Calculated properties

Au₇Mn (#12), Ni(Mn), 1/4 substitution by GGA-PBEsol → average DOS within approximately ±0.4 eV of the Fermi level 0.395 states/eV per atom, spin polarization near the Fermi level -2.63 %, net μ_spin per cell 12.32 μB, largest atomic spin magnetic moment 4.094 μB
BaPdAg2Ga4 (R-3m), Cu substituting for Pd, 1 in 4 by HISS → average DOS within approximately ±0.4 eV of the Fermi level 0.319 states/eV per atom
Nb₁₄SnTa (#123), neutral Ta(Nb) (site 2 of 5), periodic cell with 32 atoms by r2SCAN+SOC → average DOS within approximately ±0.4 eV of the Fermi level 1.095 states/eV per atom
ordered Mg₀.₅Zn₁.₅Ga (#71) by BEEF-vdW → average DOS within approximately ±0.4 eV of the Fermi level 0.288 states/eV per atom
Mn₃NPt (#115), neutral Oᵢ, periodic cell with 40 atoms by r2SCAN+rVV10 → average DOS within approximately ±0.4 eV of the Fermi level 0.417 states/eV per atom, spin polarization near the Fermi level 3.85 %, net μ_spin per cell 1.595 μB, largest atomic spin magnetic moment 3.553 μB
Al₃Co₄Ni₂Ti₃ (#99), neutral Co(Ni) (13-fold site), periodic cell with 48 atoms by r²SCAN → average DOS within approximately ±0.4 eV of the Fermi level 0.592 states/eV per atom, spin polarization near the Fermi level 19.57 %
Cr (chromium) (#229) by SCAN+rVV10 → average DOS within approximately ±0.4 eV of the Fermi level 0.661 states/eV per atom
AlFe₂GaIr₄ (#123), Co(Ir), 1/16 substitution by GGA-PBEsol → average DOS within approximately ±0.4 eV of the Fermi level 0.779 states/eV per atom, spin polarization near the Fermi level -63.61 %, net μ_spin per cell 34.34 μB, largest atomic spin magnetic moment 3.122 μB
BPd₆Y₂ (#123), neutral Vac(B), periodic cell with 36 atoms by GAM → average DOS within approximately ±0.4 eV of the Fermi level 0.272 states/eV per atom
CSe₂Y₄ (#65) by OFR2 → average DOS within approximately ±0.4 eV of the Fermi level 0.580 states/eV per atom
C₂Ge₄Si₅Sn (#1), neutral Vac(C) (next to 3 Si and 1 Sn), periodic cell with 24 atoms by HSE → average DOS within approximately ±0.4 eV of the Fermi level 0.145 states/eV per atom
Hf2TaS4Se2 (P3m1), neutral Se-on-Ta antisite, 36-atom cell by HSEsol → average DOS within approximately ±0.4 eV of the Fermi level 0.172 states/eV per atom
LaPt4 (I4/mmm) by optB88-vdW → average DOS within approximately ±0.4 eV of the Fermi level 1.032 states/eV per atom
Ge₂TaTi₂ (#127) by HSE → average DOS within approximately ±0.4 eV of the Fermi level 0.359 states/eV per atom
CdSb₅Si₂Ti₄ (#38), middle dopant–dopant configuration by GGA-PBEsol → average DOS within approximately ±0.4 eV of the Fermi level 0.577 states/eV per atom, pair interaction energy (negative = attractive) 0.249 eV
Cu₄Sc₃Y (#123), Ti(Sc) (site 1 of 3), 1/12 substitution by r2SCAN+SOC → average DOS within approximately ±0.4 eV of the Fermi level 0.731 states/eV per atom
TiAl3-type Pd₃V, Sn(Pd) (site 2 of 2), 1/24 substitution by r²SCAN → average DOS within approximately ±0.4 eV of the Fermi level 0.767 states/eV per atom, spin polarization near the Fermi level 43.97 %, net μ_spin per cell 11.99 μB, largest atomic spin magnetic moment 1.625 μB
delafossite PdCoO2 (R-3m), Ru substituting for Co, 1 in 7 by optPBE-vdW → average DOS within approximately ±0.4 eV of the Fermi level 0.439 states/eV per atom, spin polarization near the Fermi level -11.54 %, net μ_spin per cell 0.476 μB, largest atomic spin magnetic moment 0.549 μB
InMg₃Zn (#12), neutral Vac(Mg) (next to 1 In, 7 Mg and 5 Zn), periodic cell with 30 atoms by r²SCAN → average DOS within approximately ±0.4 eV of the Fermi level 0.349 states/eV per atom
LaRhPF (P4/nmm) by vdW-DF3-opt2 → average DOS within approximately ±0.4 eV of the Fermi level 0.494 states/eV per atom
Co₂GaY₂ (#127), neutral Vac(Co), periodic cell with 30 atoms by HSE → average DOS within approximately ±0.4 eV of the Fermi level 0.485 states/eV per atom, spin polarization near the Fermi level -13.85 %, net μ_spin per cell 11.14 μB, largest atomic spin magnetic moment 1.790 μB
CaLa2Ru (C2/m), neutral Ru-on-La antisite (3-fold site), 24-atom cell by r2SCAN+SOC → average DOS within approximately ±0.4 eV of the Fermi level 0.821 states/eV per atom
AgSc₆Te₂ (#189), neutral Ag(Te), periodic cell with 27 atoms by GGA-PBEsol → average DOS within approximately ±0.4 eV of the Fermi level 1.237 states/eV per atom
CrB-type ScSi (Cmcm) by r2SCAN+D3(BJ)-ATM → average DOS within approximately ±0.4 eV of the Fermi level 0.482 states/eV per atom
AlCr₄V (#216), W(Cr), 1/16 substitution by HSE → average DOS within approximately ±0.4 eV of the Fermi level 0.341 states/eV per atom
Ag₉CuTi₁₇ (#107) by LDA → average DOS within approximately ±0.4 eV of the Fermi level 0.868 states/eV per atom
CuIrZn₆ (#25), Au(Cu), 1/4 substitution by GGA-PBEsol → average DOS within approximately ±0.4 eV of the Fermi level 0.292 states/eV per atom
Cu₁₁LaNi (#2), neutral Vac(Cu) (next to 12 Cu, 1 La and 1 Ni), periodic cell with 26 atoms by SG4 → average DOS within approximately ±0.4 eV of the Fermi level 0.393 states/eV per atom
HfSe₈TaZr₂ (#12), Sb(Se) (site 4 of 4), 1/16 substitution by mBEEF → average DOS within approximately ±0.4 eV of the Fermi level 0.350 states/eV per atom
BiIn₂Te (#166), neutral Vac(In), periodic cell with 28 atoms by GGA-PBEsol (remark: doubtful) → average DOS within approximately ±0.4 eV of the Fermi level 0.458 states/eV per atom
Pt₅RuTi₂ (#55), neutral Vac(Pt) (site 3 of 3), periodic cell with 32 atoms by HSE12s → average DOS within approximately ±0.4 eV of the Fermi level 0.407 states/eV per atom
RuSiZr (#9) by r2SCAN+SOC → average DOS within approximately ±0.4 eV of the Fermi level 0.379 states/eV per atom